Calculations on the (100) face of monoclinic ZrMg2Ba12As8Se4 (P2) with the study of adsorption in HSE06 (starting from r2SCAN+rVV10's structures) yield a HSE06-calculated sulfur adsorption energy ΔE_S of -1.15 eV.
Calculations on hexagonal Ni2SbTe (P-6m2) with r²SCAN yield a G-modulus of 48 GPa and a Young's modulus E of 126 GPa.
Calculations on WOTe7Cl5 (Pcca) with r2SCAN+rVV10 yield a G-modulus of 9 GPa and a Young's modulus E of 24 GPa.
With r²SCAN, we obtain for the (001) surface of Lu2BiSc(BO3)4 (P1) a surface energy σ of 0.85 J/m2.
Calculations on trigonal Co18Ag20Ge3 (cobalt silver germanide) (P-3) with r²SCAN (remark: the magnetic order is undecided) yield a maximum atomic magnetic moment μ_max of 1.97 μ_B, a spontaneous magnetization of 0.63 T, a magnitude of the spin polarisation P at the Fermi energy of 43 % and an energy of the lowest non-ferromagnetic order relative to the ferromagnetic state of 0.0 meV per magnetic atom.
Calculations on orthorhombic Cu7K40AsO16Se8 (Fmm2) (carriers: electrons) with HSE06 with spin-orbit coupling where it matters, over all directions yield an effective mass of electrons of 0.76 m0.
Calculations on neutral V_Fe in rhombohedral MnFe4NiAl4 intermetallic (R3m) (μ_Fe at the Fe-rich limit) with r²SCAN yield a ΔE_f of 0.02 eV.
Calculations on orthorhombic YAl3N4 (yttrium aluminum nitride) (Pmc2_1) with HSE yield a calculated band gap E_g of 3.79 eV.
Calculations on tetragonal CoMn4N4 (cobalt manganese nitride) (I4/mmm) with r²SCAN (remark: the magnetic order is undecided) yield a magnetization M of 0.11 μ_B/atom.
Calculations on tetragonal In2GaAlSb4 (indium gallium aluminum antimonide) (I-4) with HSE yield a magnetization M of 0.00 μ_B/atom.
With HSE06, as a correction to r2SCAN, we obtain for the (10-10) face of hexagonal lanthanum oxide nitrate (P-62m) an electron affinity χ calculated with HSE06 of 4.23 eV.
Calculations on cubic Sn3Al2Ga8Mg3P16 (P23) with r²SCAN yield a magnetization M of 0.00 μ_B/atom.